Computed values

formula  space group  case  theory  work function Φ [eV]
Sc3Cu2Ga  P-3m1  (01-11) surface  r2SCAN  3.11
orthorhombic BaSr2Zn4 (107)  Immm  -  r2SCAN  2.65
orthorhombic NbRhSi (112)  Pnma  -  r2SCAN  4.59
orthorhombic Ti2NbSn (110)  Cmcm  -  PBEsol  4.23
monoclinic Au2AsP2 (041)  C2/m  -  r2SCAN  5.34
Sc4CoZn3  P4/mmm  (104) surface  r2SCAN  3.80
KBaZn4As4  P4/mmm  (001) surface  r2SCAN+rVV10  2.39
orthorhombic YSc2S4 (023)  Cmcm  -  r2SCAN  3.92
L10 MnPd (212)  -  -  r2SCAN  4.22
hexagonal Lu3Al (11-22)  P63/mmc  -  r2SCAN  3.03
rhombohedral Y2Se (10-11)  R-3m  -  r2SCAN  2.79
tetragonal Rh8Ir (301)  I4/mmm  -  r2SCAN  5.21